First-principles data

Calculations on orthorhombic Ba<sub>5</sub>(BO<sub>3</sub>)<sub>3</sub>(CN) in C222<sub>1</sub> with r2SCAN yield a one-dimensional r.m.s. amplitude of vibration of barium atoms at 298 K of 0.101 Å, a one-dimensional r.m.s. amplitude of vibration of boron atoms at 298 K of 0.095 Å, a one-dimensional r.m.s. amplitude of vibration of carbon atoms at 298 K of 0.167 Å, a one-dimensional r.m.s. amplitude of vibration of oxygen atoms at 298 K of 0.118 Å and a one-dimensional r.m.s. amplitude of vibration of nitrogen atoms at 298 K of 0.177 Å.

With r2SCAN+rVV10, we obtain for triclinic BaP<sub>15</sub> in P-1 (at a temperature of 600 K) (remark: metallic, and in good metals electrons carry most of the heat; the lattice part leaves out scattering by electrons, so may be too high) a lattice contribution to the thermal conductivity along a within one grain of size 100 nm of 1.0 W/(m·K), a b-axis κ<sub>ph</sub> within one 100 nm crystallite of 1.7 W/(m·K) and an intragrain lattice thermal conductivity along c for a grain size of 100 nm of 0.59 W/(m·K).